DFT results

[DFT-r2SCAN] AlMnSi in No. 62: computed least direct gap = 1.07 eV
[r2SCAN+rVV10] Ba5Bi2 in No. 15: formation energy = -0.85 eV per atom